According to vdW-DF2, Cs2NaBiCl6 (Fm-3m) has an E_form of -1.89 eV atom⁻¹.